First-principles data

When Ni3CoTi8 in C2/m is calculated with r2SCAN (remark: doubtful: a missing or small moment may come from starting with too little spin, or none), the volume per atom is 14.3 Å³/atom.

When LaHBr2 in P63/mmc is calculated with r2SCAN+D3(BJ), the volume per atom is 25.4 Å³/atom.

When Ni2PtTi2 in P4/mbm is calculated with r2SCAN, the volume per atom is 13.4 Å³/atom.

When W3BaSe3 in P63/m is calculated with optPBE-vdW, the volume per atom is 23.2 Å³/atom.